First-principles data

According to PBE0-D3(BJ), gaseous BBr3(C2H4) has a coordination bond length B-Br, central atom to ligand of 1.897 angstrom, a coordination bond length B-C, central atom to ligand of 3.514 angstrom, a partial charge on the central B from IAO population analysis of -0.04 e and a q(B) of the central atom from Bader analysis of 1.68 e. At the r2SCAN+rVV10 level, the band of the symmetric C-H stretch of CH3 bonded to C (one mode per cell) at the reacting site after the step O-H* + Si(nPr)(OMe)3 → O-Si(nPr)(OMe)2* + MeOH on (101)-oriented alpha-cristobalite SiO2 with 4.9 Q3 Si-OH surface sites per nm² (cell covering 1.6 square nanometres) (remark: such values missed their lab check in r2SCAN+rVV10; the product may have lower forms) shows a harmonic frequency ω of 3009 cm⁻¹, a Morse-estimated fundamental ν_01 of 2881 cm⁻¹ and a harmonic frequency of the deuterated isotopologue (D replacing H) of 2164 cm⁻¹. At the r2SCAN meta-GGA level, tetragonal intermetallic YCoIn5 (P4/mmm, No. 123) (cell and coordinates from the r²SCAN meta-GGA) shows a G/A (ballistic) across (001) of 0.302 ×10¹⁵ S/m², a G/A (ballistic) across (100) of 0.404 ×10¹⁵ S/m², a G/A (ballistic) across (110) of 0.441 ×10¹⁵ S/m², a G/A (ballistic) across (101) of 0.397 ×10¹⁵ S/m² and a G/A (ballistic) across (111) of 0.421 ×10¹⁵ S/m². At the scalar-relativistic ωB97M-V level, an isolated neutral Mo–Xe atom pair (lowest-energy electronic solution found, head-on encounter, energy as E_CM) (remark: not checked against measurements) shows a turning-point distance for a collision energy of 1000 eV of 0.713 angstrom and a turning-point distance for a collision energy of 3000 eV of 0.511 angstrom. At the r2SCAN on r2SCAN+rVV10 geometries level, a free-standing (011) film of 8 cation layers cut from polar orthorhombic (Pca21) HfO2 (polar axis c, with 1 H2O taken up on each face per 37 Å² cell) (remark: not checked against measurements) shows a parent-crystal ΔE vs. bulk monoclinic (P21/c) of 61.7 meV per cation. According to optB86b-vdW on r2SCAN geometries, dissolved Fe in orthorhombic nickel monosilicide (Pnma, No. 62) (rich conditions defined by equilibrium with the elemental solids or by vacancy formation energies falling to zero, other intermetallic or compound phases disregarded) (remark: the same calculation in r2SCAN missed its lab check; this route is in doubt) has an activation energy for Ni-vacancy-mediated diffusion at equilibrium under Ni-rich conditions, referenced to the most stable site of 4.54 eV and a Q (V_Ni mechanism, equilibrium, Si-rich, from the most stable site) of 3.56 eV. According to r2SCAN meta-GGA, an O atom (of a hydroxyl; neighbours Zn at 1.94 Å (which has 4 O), Ga at 2.13 Å (5 O), In at 2.39 Å (6 O); H at 0.991 Å; 0.99 Å from the defect) at interstitial H (charge -1; as a hydroxyl; nearest metals Zn at 2.1 Å, Ga at 2.3 Å, Ga at 2.5 Å, In at 2.9 Å and In at 3.2 Å) in amorphous phase of InGaZnO4 (270 K/ps quench) (remark: such values missed their lab check; a learned potential made the glass; metals trap two of the electrons, and in HSE06 such forms are almost never as stable as charge +1; includes a lasting rearrangement of the glass; the sign means little, as η is near 1) has a C_Q(¹⁷O) of 4.77 MHz and a η_Q of 0.79. At the LDA on r2SCAN+rVV10 geometries level, a freestanding (100)-oriented ZrO2 thin film 2 cation layers thick, cut from the ferroelectric orthorhombic Pca2_1 phase (polar axis along c, in-plane lattice parameters relaxed, areas refer to the as-cut cell, clean surfaces) (remark: not checked against measurements) shows a parent-crystal ΔE vs. bulk monoclinic (P21/c) of 40.1 meV per cation. According to PBE0-D3(BJ), the gas-phase reaction SnH3(OiPr) → SnH2 + iPrOH (remark: not checked against measurements) has a one-step activation enthalpy at 298 K of 183.3 kJ mol⁻¹ and a one-step activation entropy at 298 K and 1 bar of -2 J/(mol K). At the B2GP-PLYP-D3(BJ)//ωB97X-D3(BJ) level, the gas-phase dissociative ionization e⁻ + BiH2 → BiH⁺ + H + 2 e⁻ (remark: not checked against measurements) shows a thermochemical threshold E_th(0 K) of 10.07 eV. At the transition-state theory on r2SCAN+rVV10 level, tetrakis(dimethylamido)molybdenum adsorbed on a full inhibitor layer of bis(dimethylamino)dimethylsilane (bound by SiMe2(NMe2)2 → SiC6H17N2* + ½ H2; 2.0 per nm²), less one molecule per cell, on bare Mo(110) (1.54 nm² cell, gas at 10 Pa) (remark: not checked against measurements; the inhibitors move aside, over an unknown barrier; with estimated vibrations) shows a common logarithm of the fraction of sites occupied by the intact molecule at equilibrium at 250 °C, disregarding reactions of -1.6. At the HSE06 on r2SCAN geometries level, a Ga atom (bonded to 4 O; 3.75 Å from the defect) at interstitial H (charge -1; as a hydroxyl; nearest metals Zn at 2.4 Å, In at 2.7 Å, In at 2.8 Å, Ga at 2.8 Å and Ga at 3.0 Å) in amorphous indium gallium zinc oxide with an atomic ratio of In:Ga:Zn = 1:3:2 (remark: such values missed their lab check; a learned potential made the glass; it may ionize in a larger cell; metals trap two of the electrons, and in HSE06 such forms are almost never as stable as charge +1) shows a ⁷¹Ga quadrupole coupling C_Q (eQV_zz/h) of 21.1 MHz. According to r2SCAN+rVV10//rev-vdW-DF2, SiH2 adsorbed on Si-terminated ZrSi2(021) (axes c < a < b) (remark: the same calculation in rev-vdW-DF2 missed its lab check) has a ΔE_form (ref. SiH4(g) and H2(g)) of -0.95 eV. At the ωB97M(2)//PBE0-D3(BJ) level, the gas-phase reaction BH2(NEt2) → BH + HNEt2 (remark: not checked against measurements) shows an enthalpy change of the reaction at 298 K of 510.8 kJ mol⁻¹. At the r2SCAN with semicore states level, a Ga atom (bonded to 4 O at 1.82 to 1.85 Å) in amorphous ternary oxide containing gallium and zinc in a mole ratio of 2 to 1 (quenched sample no. 2, free of defects) (remark: such values missed their lab check; a learned potential made the glass) shows a ⁷¹Ga quadrupole coupling C_Q (eQV_zz/h) of 19.1 MHz. According to r2SCAN meta-GGA, off-center O on Al's site in orthorhombic intermetallic Ni5Al3 (Cmmm, No. 65) (the 4j Al site, with the a axis shorter than b) has a defect relaxation volume (192-site supercell) of 1.7 Å^3, a d_min(defect–Al) of 1.86 angstrom, an O defect-atom offset from the site center, Δr of 1.49 angstrom and a Bader charge of the O defect atom of -1.29 e. According to PBEsol ΔSCF on r2SCAN+rVV10 geometries, a surface N atom (bonded to H and 2 Si; 1.5 Å below the surface's top heavy atom) of amorphous Si2N2O with 1.7 NH2, 3.4 OH and 3.4 NH per nm² (remark: its lab check passed, but had no case like this; one small patch, and a learned potential made the glass; the surface is metastable, as it has a lower form) has a binding energy E_b of the nitrogen 1s level with respect to the vacuum level on a scale anchored to one measured peak of 403.24 eV and a N 1s BE shift from the substrate signal of 0.95 eV. According to r2SCAN+rVV10, the reaction 1/2 Cl2(g) → Cl(surface) on initially bare InP(110), after adsorbing 8.2 Cl per nm² (1.47 nm² cell) (remark: this method missed its lab check on metals; a rebuilt layer, which a real surface needn't reach) has a mean reaction energy between zero coverage and this coverage of -1.81 eV and an incremental reaction energy, averaged from 5.4 per nm² up to this coverage of -1.45 eV. At the DFT (PBEsol) level, the clean distorted cubic TaN(100) surface with an adsorbed Ni_5 cluster (lowest-energy flat-lying configuration) (remark: a soft, vacancy-free slab, unlike the real crystal; the flat form isn't level) shows a shortest intracluster Ni–Ni distance of 2.29 angstrom, a minimum distance to surface N atoms of 1.83 angstrom, a net Bader charge of the cluster of -0.66 e, a net Hirshfeld spin moment of the cluster of 0.0 Bohr magnetons and an adhesion energy of the cluster to the support, without cluster relaxation energy (positive = attractive) of 11.00 eV. According to ωB97X-D3(BJ), gaseous HfCl2(NMe2)2⁻ (doublet, anion of: dichlorobis(dimethylamido)hafnium) has a net Hirshfeld charge on the Hf atom of 0.41 e, a partial charge per Cl atom (Hirshfeld) of -0.38 e, a net Hirshfeld charge of each dimethylamido group of -0.33 e, a Hirshfeld spin population ρ_spin(Hf) of 0.76, a Hirshfeld spin population ρ_spin of each Cl of 0.04 and a Hirshfeld spin population of each N(CH₃)₂ group of 0.08. According to r2SCAN+rVV10, polar o-ZrO2 with 6.25% of the cations replaced by Sc and 1.56% of the O sites left vacant as compensation ((001) thin film under -1% biaxial strain, one quasirandom Zr30Sc2O63 supercell) has an average AIM (Bader) charge of Sc of 2.11 e, an average AIM (Bader) charge of Zr of 2.69 e and an average AIM (Bader) charge of O of -1.35 e. At the ωB97X-D3(BJ) level, gaseous OsBr2⁻ (quartet, anion of: osmium dibromide) shows an osmium–bromine distance (centre to ligand) of 2.414 angstrom and a Br–Os–Br angle of 180 degrees. At the HSE06 + one-dimensional multiphonon theory level, an Ag-for-Ti substitution (Ag_Ti) in rutile (titanium dioxide) (overall spin moment 1 μB when the defect charge is -2, 0 μB when it is -3) (remark: depends on the cell's size; such values missed their lab check badly, and real capture can be far faster) shows an electron trapping cross-section at 300 K, direct multiphonon mechanism, trap charge -2 before capture of 3.1e-17 cm², an electron trapping cross-section at 150 K, direct multiphonon mechanism, trap charge -2 before capture of 2.2e-17 cm², an electron trapping cross-section at 450 K, direct multiphonon mechanism, trap charge -2 before capture of 5.2e-17 cm², a nonradiative electron capture coefficient at 300 K, direct multiphonon emission, for a center initially in charge state -2 of 3.9e-10 cm³/s and an apparent activation energy for thermally activated electron capture, from σ_n(T) near 300 K, capture at charge -2 of 0.03 eV. At the DFT (PBEsol) level, a 4-atom magnesium nucleus on the clean α-Al2O3(0001) surface (not reacted with the substrate) (remark: the same calculation in r2SCAN+rVV10 missed its lab check; the flat form isn't level) shows an energy of the heaped or upright form less the flat-lying form of 0.22 eV. According to scalar-relativistic r2SCAN, an isolated neutral Kr–Rb atom pair (lowest-energy electronic solution found, head-on encounter, energy as E_CM) (remark: not checked against measurements) has a turning-point distance for a collision energy of 1000 eV of 0.627 angstrom and a turning-point distance for a collision energy of 3000 eV of 0.4428 angstrom. At the HSE06 ΔSCF on r2SCAN geometries level, an O atom (of a hydroxyl; neighbours Ga at 1.85 Å (which has 4 O), In at 2.16 Å (5 O); H at 0.990 Å; 0.99 Å from the defect) at interstitial H (charge +1; as a hydroxyl; nearest metals Ga at 2.4 Å, Ga at 2.6 Å, In at 2.8 Å, Zn at 3.1 Å and In at 3.3 Å) in amorphous In-Ga-Zn oxide (In:Ga:Zn = 1:1:2) (remark: a learned potential made the glass; without the cell's charged background, about 0.2 eV higher per unit of positive charge) shows an E_B(O 1s) − ⟨E_B(O 1s, defect-free film)⟩ of 1.69 eV. According to HSE06 hybrid DFT, a threefold-coordinated Si atom (two Si neighbors, one O neighbor, one dangling bond) near the substrate interface in Si(001)/SiO2/HfO2 model 2 (0.6 Å into the Si from interface 4, the lower (001) face of Si against SiO2, Fermi level at the VBM of Si, against H2 molecules) (remark: one site in one model; not checked against measurements) has a defect formation energy from the H-passivated site, charge state +1 of 1.18 eV, a defect formation energy from the H-passivated site, charge state 0 of 1.38 eV and a defect formation energy from the H-passivated site, charge state -1 of 2.51 eV. According to PBEsol on rescaled r2SCAN geometries (VASP), Se on Si's site at the stacking fault (4,1) on (0001) in hexagonal silicon carbide (P63mc, No. 186) (4H polytype, Zhdanov stacking sequence running towards the silicon face, in the 0 charge state) (remark: not checked against measurements; a lower structure may be missing) has an E_seg (site nearest the SF plane vs. bulk k site, negative = bound) of 0.141 eV and a ΔE_seg (most stable site near the fault vs. bulk cubic site, < 0 if bound) of 0.001 eV. At the r2SCAN on r2SCAN+rVV10 geometries level, a C atom (bonded to 3 H and C; one of 2 alike) of intact adsorbed iPrOH on bare Co(0001) (coverage 1.19 per nm²) shows a Q_Bader of C (ground state) of -0.02 e and a spread of the C 1s initial-state shifts across like atoms (highest minus lowest) of 0.27 eV. At the RPBE-D3//r2SCAN+rVV10 level, HBr adsorbed on monolayer MoS2 (freestanding) (molecularly adsorbed at 0.72 per nm²) (remark: not checked against measurements) shows an energy of adsorption, negative when adsorption is favorable of -0.21 eV. At the r2SCAN ΔSCF on r2SCAN+rVV10 geometries level, a surface Ru atom (bonded to 6 Al and 4 Ru, and to 2 C of the adsorbate; 0.1 Å above the adsorbate-free surface's top heavy atom; one of 2 alike) beside intact adsorbed pyrrole on bare RuAl(110) (coverage 1.00 per nm²) (remark: its lab check passed, but had no case like this; its calibration, in a metal, may not carry over) shows a Ru 3d5/2 binding energy (referenced to the Fermi level, calibrated to one measured line) of 278.92 eV. According to ωB97M-V//ωB97X-D3(BJ), gaseous CH2FCH2 (name: 2-fluoroethyl radical) has a F 2p contribution to the orbital occupied by the extra electron in the fragmented anion of 87 %, a C 2p contribution to the orbital occupied by the extra electron in the fragmented anion of 7 % and a r.m.s. radius of the captured electron's orbital in the anion after dissociation of 1.3 angstrom.